1. CdSnO<sub>3</sub> (R3c), R3-type order, 100% pairs of dissimilar atoms: DFT-PBEsol E<sub>rel</sub> (reference: R-3 ordering, 25% unlike pairs) 20.87 meV per atom
2. Cu<sub>5</sub>Zn<sub>4</sub>In (P4/mmm), -1.6% uniaxial deformation along [110]: MACE-MPA-0 (machine-learned potential) strain energy E<sub>s</sub> 1.026 meV per atom, σ<sub>uniaxial</sub> (tensile > 0) -1.454 GPa
3. CaHF (F-43m): hybrid DFT (HSE06) median of the optical transition energies 10.68 eV
4. FePt<sub>4</sub>Zn (P4/mmm): rev-vdW-DF2 (remark: doubtful: it includes the strain energy of another functional's geometry) ΔE<sub>f</sub> -0.27 eV/atom
5. ordered GeS<sub>0.25</sub>Se<sub>0.75</sub> (Pm), -1% uniaxial deformation along [010]: DFT (LDA) (remark: doubtful: it relaxed to a cell whose proportions differ from the given one's by over 8%) mean atomic volume 21.6 Å³ per atom
6. CeCoSb<sub>2</sub> (P4/nmm): DFT-PBEsol calculated band gap 0.00 eV
7. BaSrCrSnO<sub>6</sub> (F-43m): r2SCAN+SOC DOS within ~0.2 eV of E<sub>F</sub> 0.490 states/eV per atom, largest on-site spin moment 2.115 μB, max. abs. orbital moment on a single atom 0.044 μB
8. Sc<sub>2</sub>S (P6<sub>3</sub>mc), under 2 GPa: MS0 DOS within ~0.2 eV of E<sub>F</sub> 0.885 states/eV per atom
9. CoCu<sub>4</sub>Al<sub>2</sub> (R-3m): EAM (force field) (remark: doubtful: it relaxed to a cell whose proportions differ from the given one's by over 8%) mean atomic volume 13.1 Å³ per atom
10. LiNaTa2O6 (Amm2): SevenNet-0 (machine-learned potential) mean atomic volume 12.6 Å³ per atom
11. Y<sub>2</sub>Bi<sub>4</sub>O<sub>9</sub> (C2/m): hybrid DFT (HSE06) calculated direct gap E<sub>g</sub>,dir 2.008 eV
12. AgI<sub>3</sub> (R-3m), under 1.5 GPa: PET-OMAD-S+D3(BJ) (machine-learned potential) mean atomic volume 33.0 Å³ per atom